{"compound": "NbZr₂TiSi₄", "space_group": "Pm", "method": "GGA-PBE", "mean distance from Nb to its 7 nearest neighbours [Å]": 2.690}
{"compound": "scandium niobate (ScNbO₄)", "space_group": "Pc", "method": "GGA-PBEsol", "mean distance from Nb to its 7 nearest neighbours [Å]": 2.063}